Simulation summary

| formula | system | method | F kinetic energy perpendicular to the surface at 4.42 fs [eV] | F kinetic energy perpendicular to the surface at 9.07 fs [eV] | F kinetic energy perpendicular to the surface at 13.37 fs [eV] | F kinetic energy perpendicular to the surface at 19.34 fs [eV] | F kinetic energy perpendicular to the surface at 26.07 fs [eV] | F kinetic energy perpendicular to the surface at 34.82 fs [eV] |
|---|---|---|---|---|---|---|---|---|
| initially bare α-Al2O3(0001), then modified (O replaced by 2 F: 0.7 per nm²) | recoil ejection of F from the surface, kick along the outward normal to the F atom, which has 3 F-Al bonds to the surface and lies 2.33 Å below the highest atom, 1.37 nm² cell at 0 K, one trajectory after a recoil of 14.97 eV | r²SCAN molecular dynamics | 14.09 | 11.84 | 8.96 | 6.06 | 4.59 | 3.51 |